First-principles data

Within PBEsol ΔSCF on r2SCAN+rVV10 geometries, a Hf atom (bonded to 4 N, and to O of the surface) of intact adsorbed Hf(NEtMe)4 on hydroxyl-covered m-HfO2(-111) with terminal OH at 2.3/nm², bridging OH at 2.3/nm² and H2O at 2.3/nm² (0.76 nm⁻² coverage) (remark: not checked against measurements; at best metastable, as a reacted form is lower; a bond of the surface opens; less sure for a transition metal in a compound) is found to have a core-level Hf 4f7/2 binding-energy shift (relative to Hf bonded to 4 N in gaseous Hf(NEtMe)4) of -0.02 eV. Within transition-state theory on HSE06-D3(BJ)//r2SCAN+rVV10, the etch step H2O2(g) → H2O (near the surface, with no covalent bond to it) + O (on a further Ge and its neighbour Si), with the surface's Ge-Si parted (the first reaction of H2O2 near the Si-Si back bond of (*GeH)(*Si)2SiH) on (100)-oriented Si0.5Ge0.5 with a 2×1 surface whose dimer atoms each carry one H (near the site: one Si that starts bonded to Si at 2.35, Ge at 2.38, Ge at 2.40 and Ge at 2.41 Å, 1.22 nm² cell) (remark: r2SCAN+rVV10 missed its lab check on barriers; a structure isn't fully relaxed; another bond may react more easily; one random arrangement of the alloy) is found to have a log10 of the rate of crossing the barrier in s⁻¹ (from the gas at 1 Torr, per free site, 25 °C) of -10.2, a log10 of the rate of crossing the barrier in s⁻¹ (from the gas at 1 Torr, per free site, 250 °C) of -4.6, a log10 of the rate of crossing the barrier in s⁻¹ (from the gas at 1 Torr, per free site, 600 °C) of -1.4, a log10 of the rate constant of crossing the barrier in s⁻¹ (from the adsorbed state, 25 °C) of -4.4, a log10 of the rate constant of crossing the barrier in s⁻¹ (from the adsorbed state, 250 °C) of 2.7 and a log10 of the rate constant of crossing the barrier in s⁻¹ (from the adsorbed state, 600 °C) of 6.6. Within DFT-PBEsol, interstitial Mn diffusion in monoclinic ZrO2 (path: the lowest for long-range travel along one line, charge +2) (remark: a change of spin could lower the barrier; a rival form or path lies close; the supercell may bias an open shell's anisotropy; not checked against measurements) is found to have a lowest principal value of the saddle's elastic dipole less the ground state's orientation average (positive if it expands the crystal) of 1.8 eV, a middle principal value of the saddle's elastic dipole less the ground state's orientation average (positive if it expands the crystal) of 3.9 eV and a highest principal value of the saddle's elastic dipole less the ground state's orientation average (positive if it expands the crystal) of 11.2 eV. A Cl atom (bonded to 3 W of the surface) of reacted SiH3Cl (split into SiH3 (on W) and Cl (on W)) on pristine tungsten (110) substrate (0.88 nm⁻² coverage) was studied in PBEsol ΔSCF on r2SCAN+rVV10 geometries (remark: its lab check passed, but had no case like this; other products may be lower), where its core-level Cl 2p3/2 binding energy (from the Fermi level, calibrated to one measured line) equals 199.70 eV. The (B_Be + F_O) complex in wurtzite BeO (charge 0, C1 symmetry, atom: the defect's B, with 3 O and 2 Be as neighbours) was studied in DFT (r2SCAN), where its single-atom (Einstein) wavenumber (stiffest axis, with all other atoms held) equals 928 cm-1, its single-atom (Einstein) wavenumber (middle axis, with all other atoms held) equals 742 cm-1 and its single-atom (Einstein) wavenumber (softest axis, with all other atoms held) equals 666 cm-1. a near-interface Si dangling bond with three O back-bonds at SiO2/Si(110) (4.3 Å into the amorphous SiO2 from interface 2, total charge 0, reaction: Si• + HCl → Si-Cl + H) was studied in RPBE (remark: one path at one site in one model; not checked against measurements), where its reaction energy from separated reactants to separated products equals 0.53 eV. Au on Al's site in α-Al2O3 (space group R-3c) (charge +1, spin 1/2, about C1 symmetry, nucleus: O with 3 Al at 1.90 to 2.08 Å and 1 Au at 2.01 Å, 2.01 Å from the atom with the most spin) was studied in hybrid DFT (HSE06), where its isotropic ¹⁷O hyperfine coupling a equals -13.5 MHz, its axial ¹⁷O hyperfine coupling b (A∥ = a + 2b) equals -6.18 MHz, its quadrupole coupling eQVzz/h of ¹⁷O equals -6.81 MHz, its field-gradient asymmetry η equals 0.48, its net spin on the atom (in its Voronoi cell) equals 0.030 electrons and its net s spin on the atom (in its PAW sphere) equals 0.002 electrons. The Y_Mo defect in molybdenum silicide MoSi2 (space group I4/mmm, No. 139) was studied in PBEsol on r2SCAN geometries (remark: not checked against measurements; may not be converged with the cell's size), where its solution energy (against bulk Y and bulk Mo) equals 3.37 eV. Within r2SCAN molecular dynamics, the recoil ejection of TiO2 from the surface of initially bare TiN(100), then modified (N replaced by 2 O: 1.4 per nm²) (kick along the outward normal to the group TiO2 as a whole with ligands that it shared with its neighbours, which has 4 Ti-N and 4 O-Ti bonds to the surface and whose Ti lies 1.65 Å below the highest atom, 0.71 nm² cell at 0 K, one trajectory after a recoil of 13.15 eV) is found to have a rise of the TiO2 (at 9.37 fs) of 0.520 Å, a rise of the TiO2 (at 19.65 fs) of 1.04 Å, a rise of the TiO2 (at 31.22 fs) of 1.55 Å, a rise of the TiO2 (at 44.32 fs) of 2.04 Å, a rise of the TiO2 (at 59.04 fs) of 2.52 Å and a rise of the TiO2 (at 77.97 fs) of 3.05 Å. Within rev-vdW-DF2, the surface reaction CH2C_ads → CH2_ads + C_ads at the Al-terminated (100) surface of NiAl (remark: this method missed its lab check) is found to have an activation barrier from the adsorbed reactant of 1.41 eV. Br at a vacancy trap site in Pd (space group Fm-3m, No. 225) (Br coordination: 12 Pd, incl. E_f(vacancy), Br source: HBr, H2 released) was studied in r2SCAN+rVV10 on rescaled r2SCAN geometries (remark: not checked against measurements; run without spin, though r2SCAN would give the crystal moments), where its solution energy (without zero-point energy) equals 1.54 eV and its solution energy (with zero-point energy from r2SCAN) equals 1.52 eV. the reaction Pt(O2CH)2(g) + e⁻ → Pt(O2CH)(g) + O2CH⁻(g) was studied in CCSD(T)//ωB97X-D3(BJ) (remark: not checked against measurements), where its thermochemical threshold energy at 0 K equals 1.35 eV. Within HSE06 on r2SCAN geometries, a Zn atom (bonded to 4 O; 2.48 Å from the defect) at interstitial H (charge +1; as a hydroxyl; nearest metals Zn at 2.5 Å, Zn at 2.5 Å, Zn at 2.6 Å, Zn at 2.8 Å and Zn at 2.9 Å) in amorphous Ga-Zn-O with Ga:Zn = 1:5 (remark: such values missed their lab check; a learned potential made the glass; includes a lasting rearrangement of the glass; the sign means little, as η is near 1) is found to have a quadrupole coupling C_Q of ⁶⁷Zn of -15.0 MHz. cyclo[CH(O)CHCHCHCH](ads) + O(ads) → cyclo[CCHCH(O)CHCH](ads) + OH(ads) on Ir(100) was studied in r2SCAN+rVV10//rev-vdW-DF2 (remark: not checked against measurements), where its reaction energy (each species adsorbed separately) equals 0.23 eV. An O atom (bonded to 3 In; 3.53 Å from the defect) at interstitial H (charge +1; as a hydroxyl; nearest metals Zn at 2.6 Å, In at 2.6 Å, Ga at 2.6 Å, In at 2.7 Å and Zn at 2.8 Å) in a-InGaZnO4 was studied in LAK on r2SCAN geometries (remark: such values missed their lab check; a learned potential made the glass; includes a lasting rearrangement of the glass), where its quadrupole coupling C_Q of ¹⁷O equals 2.54 MHz. Within transition-state theory with Eckart tunneling on PBE0-D3(BJ)//ωB97X-D3(BJ), the protonolysis reaction Al(CH3)(NH2)2(g) + NH3(g) → Al(NH2)3(g) + CH4(g) (remark: the same calculation in ωB97M-V missed its lab check on rates) is found to have a log10 of the rate constant in cm³ molecule⁻¹ s⁻¹ (100 °C, high-pressure limit) of -18.4, a log10 of the rate constant in cm³ molecule⁻¹ s⁻¹ (200 °C, high-pressure limit) of -17.4, a log10 of the rate constant in cm³ molecule⁻¹ s⁻¹ (300 °C, high-pressure limit) of -16.6 and a log10 of the rate constant in cm³ molecule⁻¹ s⁻¹ (400 °C, high-pressure limit) of -16.1. Me-amd loss from adsorbed Al(Me-amd)(CH3)2 on Co(0001), giving adsorbed Al(CH3)2 and adsorbed Me-amd (Me-amd: N,N'-dimethylacetamidinate) was studied in r2SCAN+rVV10//rev-vdW-DF2 (remark: the same calculation in rev-vdW-DF2 missed its lab check), where its activation barrier from the adsorbed reactant equals 0.27 eV and its energy of the transition state relative to the gas-phase reactant equals -1.62 eV. Within ωB97M-V/SMD//B3LYP-D4, the aqueous cleavage of the Si-O bond of Si(SiH3)3-OH (a cluster model of silicon) by F⁻ (plus 3 explicit H2O, etchant conc. 1 M, proceeding associatively) (remark: this method missed its lab check; the change with temperature is unreliable; rough, as its top isn't a saddle) is found to have a log10 of the Eyring rate per bond in s⁻¹ (80 °C, 1 mol/L of etchant) of -1.0. The (Mg_Si + P_C) complex in 4H-SiC (4H polytype, charge +1, spin 1, on the quasi-cubic site of C and the quasi-cubic site of Si, about Cs symmetry, nucleus: C with 4 Si at 1.87 to 1.90 Å, 2.84 Å from the atom with the most spin, mean of 2 alike) was studied in r2SCAN on HSE06 geometries (remark: in a test radical the isotropic part was over 25% off the all-electron value), where its isotropic ¹³C hyperfine coupling a equals 9.20 MHz and its axial ¹³C hyperfine coupling b (A∥ = a + 2b) equals 4.43 MHz. An O atom (bonded to 1 Ga and 2 Zn at 1.86 to 1.95 Å) in amorphous oxide with a metal composition of In:Ga:Zn = 1:1:4 (quenched, defect-free, sample ID 5) was studied in HSE06 on r2SCAN geometries (remark: such values missed their lab check; a learned potential made the glass), where its quadrupole coupling C_Q of ¹⁷O equals 5.90 MHz. The (Ca_Al + Ti_Al) complex in wurtzite AlN (space group P63mc, No. 186) (lowest formation energy configuration for each q) was studied in DFT (r2SCAN) (remark: not checked against measurements), where its relaxation volume (charge +1, Fermi level at the valence band top) equals 14.8 Å³, its relaxation volume (charge +1, Fermi level at the conduction band bottom) equals 21.6 Å³, its slope of the formation energy with tensile biaxial strain in the (001) plane (charge +1, Fermi level at the valence band top) equals -257 meV/%, its slope of the formation energy with tensile strain under uniaxial stress along [100] (charge +1, Fermi level at the valence band top, minimum over orientations) equals -107 meV/% and its slope of the formation energy with tensile strain under uniaxial stress along [100] (charge +1, Fermi level at the valence band top, maximum over orientations) equals -84 meV/%. Within harmonic transition-state theory on RPBE//rev-vdW-DF2, the reaction SiH3Cl* → SiH2Cl* + H* on Co/Si-terminated CoSi(100) precovered with 3.2 Me-amd per nm² (1.56 nm² cell, Me-amd: N,N'-dimethylacetamidinate) (remark: the surface itself rearranges; the layer rearranges into a higher form than its reference, and a lower one may exist; it may split as it lands; the layer has a lower arrangement that the search missed; the reactant is unbound in this method, so this means little) is found to have a log10 of the forward rate constant in s⁻¹ (200 °C) of 11.1, a log10 of the forward rate constant in s⁻¹ (300 °C) of 11.5 and a log10 of the forward rate constant in s⁻¹ (400 °C) of 11.8. Within PBEsol ΔSCF on r2SCAN+rVV10 geometries, a Ti atom (in Cl3Ti; bonded to 3 Cl, and to 3 O of the surface) of the adsorbed product of the step TiCl4 → TiCl3* + Cl* on clean rutile-TiO2(110) slab (0.87 nm⁻² coverage) (remark: its lab check passed, but had no case like this; its calibration, in a metal, may not carry over; the product may have lower forms; less sure for a transition metal in a compound) is found to have a core-level Ti 2p3/2 binding energy (from the vacuum level of the adsorbate-free surface, calibrated to one measured line) of 463.11 eV. Within r2SCAN+rVV10, the band of the Si-O stretch of OH bonded to Hf and Si (one mode per cell) at the reacting site before the step O-Hf(OMe)3* + H2S → O-Hf(OMe)2(SH)* + MeOH (earlier: Hf(OMe)4 monomer binds at O-H and loses OMe as MeOH) on (101)-oriented alpha-cristobalite SiO2 with 4.9 Q3 Si-OH surface sites per nm² (A_cell = 1.6 nm²) (remark: not checked against measurements) is found to have an infrared intensity (per cell, field normal to the surface) of 59 km/mol. Within hybrid DFT (HSE06), the (Ti_Si + V_N) complex in beta-Si3N4 (space group P63/m, No. 176) (lowest formation energy configuration for each q) (remark: the supercell may bias an open shell's anisotropy; not checked against measurements) is found to have a lowest principal value of the elastic dipole (positive if it expands the crystal) (charge 0) of -1.1 eV, a middle principal value of the elastic dipole (positive if it expands the crystal) (charge 0) of 2.6 eV and a highest principal value of the elastic dipole (positive if it expands the crystal) (charge 0) of 4.9 eV. Si substituting for Cu at the coincidence interface of Al-terminated θ-CuAl2(001) with Ta-terminated WC-type TaN(0001) (1 solute per 1.08 nm², 3:15 surface unit cell match, twist angle 15°, TaN strain 0.1% and -3.7%) was studied in RPBE (remark: not checked against measurements; an idealized interface, with no sites tried inside the TaN), where its segregation energy from a substitutional site in bulk CuAl2 (negative if bound) (most stable site) equals -0.33 eV. The etch step *GaF3 + HCl(g) → *GaF3-Cl + H (on 1 O), where Cl is shared with Ga (HCl splitting its H-Cl bond) on fluorine-terminated β-phase Ga2O3(010), terminal F 2.9 nm⁻², bridging F 8.7 nm⁻² (1.37 nm² slab model) was studied in r2SCAN+rVV10 (remark: the surface is metastable, as it has a lower form; charges from the smooth valence density), where its Bader charge of the reacting O atom at the transition state equals -1.27 e, its Bader charge of the reacting Ga atom at the transition state equals 2.01 e, its Bader charge of the reacting Cl atom at the transition state equals -0.52 e and its Bader charge of the reacting H atom at the transition state equals 0.52 e. the reaction Mo((CH3)3CN)2Cl2* → Mo((CH3)3CN)2Cl* + Cl* on Mo(110) precovered with 14.3 Al per nm² (1.75 nm² cell) was studied in harmonic transition-state theory on r2SCAN+rVV10//rev-vdW-DF2 (remark: the same calculation in rev-vdW-DF2 missed its lab check on clean surfaces' barriers; an adsorbed state may be short-lived; it may split as it lands; may be too fast, as any rise to the separated fragments isn't counted), where its log10 of the forward rate constant in s⁻¹ (200 °C) equals 12.5, its log10 of the forward rate constant in s⁻¹ (300 °C) equals 12.6 and its log10 of the forward rate constant in s⁻¹ (400 °C) equals 12.7. Br trapped at a vacancy of Al in RuAl (space group Pm-3m) was studied in r2SCAN+rVV10 on rescaled r2SCAN geometries (remark: not checked against measurements; the small cell strains the interstitial, raising its energy; the lone vacancy reconstructs, with one Ru atom moved from its own site to a site of Al), where its log10 of the vacancies per host atom needed to trap half of the Br (100 °C) equals -90.5, its log10 of the vacancies per host atom needed to trap half of the Br (400 °C) equals -50.0 and its log10 of the vacancies per host atom needed to trap half of the Br (800 °C) equals -31.2. interstitial fluorine in an a-HfO2 stack contacted on both sides by TiN(001) electrodes (interface 2, 9.1 Å from the electrode's outer plane, in the amorphous HfO2 film, 8.6×10¹³ /cm²) was studied in LAK (remark: one site in one model; the defect moves or rebonds away from this site; includes a wider rearrangement of the stack; only one void was searched; not checked against measurements), where its formation energy at the electrode's Fermi level (against F2 molecules) equals -4.65 eV. The Ti_Ge defect in α-quartz GeO2 (space group P3121, No. 152) (charge +1, spin 1/2, about C1 symmetry, nucleus: Ti with 4 O at 1.76 to 1.99 Å, part of the defect, 1.99 Å from the atom with the most spin) was studied in DD-PBE0 on HSE06 geometries (remark: transition-metal guests' couplings missed their lab check; a lower, rearranged state exists; much of the isotropic part may be the PAW potential's error; the orbital term is left out, and may be large), where its isotropic ⁴⁷Ti hyperfine coupling a equals 7.32 MHz. Al(CH3)3_ad on the CoAl(110) facet terminated by both Al and Co and already bearing CH2CHCH2 at a surface density of 3.3 nm⁻² (lateral cell area: 0.91 nm²) was studied in optB88-vdW//rev-vdW-DF2 (remark: the same calculation in rev-vdW-DF2 missed its lab check on clean surfaces; an adsorbed state may be short-lived; it may split as it lands), where its change in adsorption energy from the clean surface (positive if weaker) equals 0.31 eV.